Formula & System & Method & Remark & Result \\
\hline
aminated monoclinic HfO2(001), with 3.8 bridging NH2 and 3.8 bridging OH per nm² & band of the O-H stretch of hydrogen-bonded OH bonded to two Hf (the lower in wavenumber of 2 such; one mode per cell) at the reacting site after the step N-H* + MoO2Cl2 → N-MoO2Cl* + HCl, 1.1 nm² cell & GGA-PBEsol & not checked against measurements; the product may have lower forms & IR intensity per cell with the field normal to the surface 1.4 km/mol \\
α-cristobalite SiO2(101) surface with 4.9 single silanol groups per nm² & band of the bend of OH bonded to Ru and Si (one mode per cell) at the reacting site before the step O-Ru(C5H5)* + H2O + H2O → O-Ru(OH)* + CpH + H2O (earlier: RuCp2 binds at O-H and loses Cp as CpH), 1.6 nm² per periodic cell & GGA-PBEsol & not checked against measurements; rough, from few k-points & infrared intensity per cell, sum of the two in-plane polarizations 370 km/mol \\
amorphous InGaZnO4 with 6.9 OH per nm² & band of the bend of OH bonded to In and Zr (the 2nd highest in wavenumber of 3 such; one mode per cell) at the reacting site after the step O-ZrCl3* + H2O → O-ZrCl2(OH)* + HCl (earlier: ZrCl4 binds at O-H and loses Cl as HCl), 1.2 nm² cell & rev-vdW-DF2 & not checked against measurements; one small patch, and a learned potential made the glass; other bonds also changed, which the equation doesn't show; the product may have lower forms & IR intensity per cell with the field normal to the surface 57 km/mol \\
hydroxylated (0001) surface of α-Al2O3 at a bridging OH coverage of 15.3 nm⁻² & band of the O-H stretch of hydrogen-bonded OH bonded to two Al (one mode per cell) at the reacting site after the step O-SiMe3* + Al2Me6 → O-Al2Me5* + SiMe4 (earlier: SiMe3(NMe2) binds at O-H and loses NMe2 as HNMe2), 1.4 nm² per periodic cell & r2SCAN+rVV10 & not checked against measurements; the product may have lower forms & IR intensity per cell with the field normal to the surface 180 km/mol \\